Calculated properties

| Crystal | System | Theory | Remark | Direct MPE electron capture cross section at 300 K (initial charge -1) [cm²] |
|---|---|---|---|---|
| diamond (carbon) | substitutional Co atom (Co_C), total magnetization (μB): 2 for q = -1, 3 for q = -2 | DD-r²SCAN + one-dimensional multiphonon theory with HSE06 coupling | other routes probably dominate; such values missed their lab check badly, and real capture can be far faster | 5.9e-23 |